DFT results

crystal	symmetry	system	functional	ionization energy [eV]
cubic boron monoarsenide(110)	F-43m	8.5 Å thick layer	r²SCAN	5.40
ZnGePAs	R3m	(11-20) surface, 7.8 Å film	LDA	5.26
BiSbTe₃	P2₁/m	2D sheet, layer count 2	PBEsol+D3(BJ)	4.71
GaTe (gallium monotelluride)	-	2D sheet	PBEsol	5.36